Y3Ta2N6 [I4/mmm]
functional: DFT (r2SCAN)
formation energy: -1.59 eV/atom

tetragonal Zn4O3S [No. 121]
functional: DFT (r2SCAN)
remark: signs depend on the cell's orientation
ions' part of the Pockels coefficient (r63): -0.22 pm/V
ions' part of the Pockels coefficient (r41): -0.27 pm/V

hexagonal MoZnN2 [No. 194], T = 300 K
functional: DFT (r2SCAN)
median free path (heat carriers): 14 nm
median speed (heat carriers): 3.8 km/s
median lifetime (heat carriers): 3.2 ps

triclinic C6H16N2O10Te2V2 [No. 2], holes
functional: HSE06 with spin–orbit coupling
Seebeck coefficient at 300 K (doping 1e+18 per cm³): 622 μV/K
Seebeck coefficient at 300 K (doping 1e+19 per cm³): 424 μV/K
Seebeck coefficient at 300 K (doping 1e+20 per cm³): 229 μV/K
Seebeck coefficient at 300 K (doping 1e+21 per cm³): 55 μV/K

orthorhombic ordered Ga0.5Al0.5Cl2 [No. 52]
functional: r2SCAN+rVV10
vibrational free energy (50 K): 31 meV/atom
vibrational free energy (100 K): 25 meV/atom
vibrational free energy (200 K): -1 meV/atom
vibrational free energy (298 K): -36 meV/atom
vibrational free energy (600 K): -187 meV/atom
vibrational free energy (1000 K): -447 meV/atom

zavaritskite (bismuth oxyfluoride), conduction-band electrons
functional: r2SCAN with spin–orbit coupling
highest power factor over relaxation time (with a coefficient of at least 100 microvolt per K, 900 K): 17 ×10¹⁰ W/(m K² s)

ScRhTe [F-43m], holes
functional: r2SCAN with spin–orbit coupling
remark: The undoped crystal's own electrons and holes change the coefficient by 10 μV/K or more up to 10¹⁹ per cm³ at 900 K, and the second set's often at heavier doping and lower temperature too. Those values hang on the gap, and on giving electrons and holes the same relaxation time. r2SCAN usually makes a gap too narrow. HSE06 gives these bands a gap of 0.91 eV
highest power factor over relaxation time (300 K): 5.9 ×10¹⁰ W/(m K² s)
highest power factor over relaxation time (600 K): 22 ×10¹⁰ W/(m K² s)
highest power factor over relaxation time (900 K): 44 ×10¹⁰ W/(m K² s)

monoclinic RhAgS2 [No. 11]
functional: DFT (r2SCAN)
rms displacement along one axis at 0 K (Ag): 0.054 Å
rms displacement along one axis at 0 K (Rh): 0.032 Å
rms displacement along one axis at 0 K (S): 0.044 Å